DFT results

r²SCAN run on Li₂MgZn [Fm-3m, #225] finished: formation energy = -0.08 eV per atom
r2SCAN, of the electrons alone, at long wavelengths run on Tl₂SnF₆ [P-3m1, #164] finished: refractive index = 1.699, birefringence = 0.036
r²SCAN run on Ir₂S₃ [Pbcn, #60] finished: magnetic moment = 0.00 μB per atom
HSE06 run on BiAlO₃ [Cmcm, #63] finished: volume = 12.7 Å³ per atom
G0W0 with spin-orbit coupling run on Au₂(SO₄)₃ [Cc, #9] finished: computed band gap = 3.73 eV
r²SCAN run on TlTiOF₃ [Pmm2, #25] finished: computed least direct gap = 4.00 eV
HSE06 run on RbZn₄P₃ [P4/mmm, #123] finished: computed least direct gap = 0.95 eV, density = 4.33 g/cm³, energy above competing phases = -18 meV/atom
r2SCAN+rVV10, from the optical spectrum run on K₂SnBi [P4/mmm, #123] finished: plasma energy of the free electrons = 5.99 eV
r²SCAN run on Mg(SCN)2 [P21/c] (remark: without LO-TO splitting) finished: highest zone-center phonon = 2123 cm⁻¹
r²SCAN run on Na₂S [P-62m, #189] finished: magnetic moment = 0.00 μB per atom
r²SCAN run on Cs₂O [Fm-3m, #225] finished: lowest optical vibration = 95 cm⁻¹, width of negative permittivity between 30 and 330 cm⁻¹ = 134 cm⁻¹
r²SCAN run on KBaNbO₄ [Cmc2₁, #36] finished: volume = 15.8 Å³ per atom